Simulation summary

With HSE06, we obtain for Pd₂PtSe₆ (#148) (remark: doubtful: it includes the strain energy of another functional's geometry) an enthalpy of mixing ΔH_mix from the P3̄m1 end members PdSe₂ and PtSe₂ of 7.680 meV/atom.